We ran hybrid DFT (HSE06) on orthorhombic Ti3MoGa2 in Cmmm and found that its elastic Debye temperature θD is 447.9 K.
When tetragonal CrCoPt6 in P4mm is calculated with DFT (PBEsol), the elastic Debye temperature θD is 334.0 K.
We ran DFT (LDA) on tetragonal Cs2InH5 in P4/mmm and found that its elastic Debye temperature θD is 230.5 K.
When trigonal In2Al4As5Sb in P3m1 is calculated with SOGGA, the elastic Debye temperature θD is 294.2 K.
When monoclinic Pd6Pt in C2/m (on the lattice of Rh6Pt) is calculated with DFT (PBEsol), the elastic Debye temperature θD is 322.9 K.
When tetragonal YZrN2 in P4/mmm is calculated with AM05, the elastic Debye temperature θD is 678.0 K.
We ran MACE-MPA-0 (machine-learned potential) on orthorhombic TaFe2B in Cmcm and found that its elastic Debye temperature θD is 513.3 K.
We ran DFT (LDA) on trigonal PdTl2F6 in P-3m1 and found that its elastic Debye temperature θD is 213.3 K.
When tetragonal Sc2TiIn in P4/mmm is calculated with DFT (r2SCAN), the elastic Debye temperature θD is 334.1 K.
When tetragonal Ir2CuAl in P4/mmm is calculated with vdW-DF-C09, the elastic Debye temperature θD is 388.1 K.
When rhombohedral CaNbO2 in R-3m is calculated with PET-OMat-S (machine-learned potential), the elastic Debye temperature θD is 572.2 K.
We ran DFT (r2SCAN) on tetragonal Tl2MnGeTe4 in I-42m and found that its elastic Debye temperature θD is 138.4 K.
When KLiNb2S6 in R3 is calculated with DFT (PBEsol), the elastic Debye temperature θD is 233.7 K.
When Li3SbO4 in I4/mmm is calculated with vdW-DF2, the elastic Debye temperature θD is 593.1 K.
When tetragonal CdAt2 in I-42d is calculated with hybrid DFT (HSE06), the elastic Debye temperature θD is 65.22 K.
When NbAs2 in C2/m (started as C2) is calculated with DFT (PBEsol), the elastic Debye temperature θD is 451.8 K.
We ran DFT (r2SCAN) on rhombohedral Sc2InS in R-3m and found that its elastic Debye temperature θD is 377.4 K.
We ran DFT (PBEsol) on triclinic Li7Nb12N24 in P-1 (on the lattice of Li7Nb12O24) and found that its elastic Debye temperature θD is 414.9 K.
We ran HSE12s on kesterite Cu2ZnSiS4 (on the lattice of Cu2ZnGeS4) and found that its elastic Debye temperature θD is 377.2 K.
When Mg2GaN in R-3m is calculated with DFT (PBEsol), the elastic Debye temperature θD is 411.7 K.
When orthorhombic TiTaGe2Si2 in F222 is calculated with hybrid DFT (HSE06), the elastic Debye temperature θD is 522.7 K.
We ran PET-OMat-S (machine-learned potential) on monoclinic SrPdAl2 in P2_1/m and found that its elastic Debye temperature θD is 301.6 K.
We ran DFT (r2SCAN) on orthorhombic Rb2Li2ZrTe4 in C222 and found that its elastic Debye temperature θD is 140.1 K.
When monoclinic Cr3W6Mo2 in C2/m is calculated with DFT (PBEsol), the elastic Debye temperature θD is 408.6 K.